Simulation summary

r²SCAN+rVV10 gives a Pbcn ZrO₂ (100) slab in vacuum (6 cation layers) (indices based on a 5.0 × 5.6 × 5.2 Å unit cell, -1.5% in-plane biaxial strain, no adsorbates) (remark: not checked against measurements; the Pbcn crystal isn't quite a minimum; the film left that phase as it relaxed, and what it became depends on the search) an average Bader charge per cation in cation layer 1 from each surface, both sides averaged of 2.58 e, an average Bader charge per cation in cation layer 2 from each surface, both sides averaged of 2.66 e and an average Bader charge per cation in cation layer 3 from each surface, both sides averaged of 2.67 e. r²SCAN+rVV10 gives an m-HfO₂ (011) slab in vacuum (P21/c, 8 cation layers) (3 added O (peroxo) per side per 37 Å² cell) (remark: not checked against measurements) a ⟨q_Bader⟩ of cations in cation layer 1 (numbered from the higher-E_vac side) of 2.59 e, a ⟨q_Bader⟩ of cations in cation layer 2 (numbered from the higher-E_vac side) of 2.64 e, a ⟨q_Bader⟩ of cations in cation layer 3 (numbered from the higher-E_vac side) of 2.66 e, a ⟨q_Bader⟩ of cations in cation layer 4 (numbered from the higher-E_vac side) of 2.65 e, a ⟨q_Bader⟩ of cations in cation layer 5 (numbered from the higher-E_vac side) of 2.65 e and a ⟨q_Bader⟩ of cations in cation layer 6 (numbered from the higher-E_vac side) of 2.66 e. r²SCAN+rVV10 gives a free-standing (011) slab of polar orthorhombic (Pca21) Hf₀.₅Zr₀.₅O₂ with 8 cation layers (spontaneous polarization along c, Hf and Zr on alternating atomic planes, 2:1 F-for-O exchange, 3 O replaced per 37 Å² of each surface) (remark: not checked against measurements) a layer-averaged cation Bader charge (cation layer 1, numbered from the positive face of the polarisation) of 2.71 e, a layer-averaged cation Bader charge (cation layer 2, numbered from the positive face of the polarisation) of 2.71 e, a layer-averaged cation Bader charge (cation layer 3, numbered from the positive face of the polarisation) of 2.68 e, a layer-averaged cation Bader charge (cation layer 4, numbered from the positive face of the polarisation) of 2.68 e, a layer-averaged cation Bader charge (cation layer 5, numbered from the positive face of the polarisation) of 2.67 e and a layer-averaged cation Bader charge (cation layer 6, numbered from the positive face of the polarisation) of 2.67 e.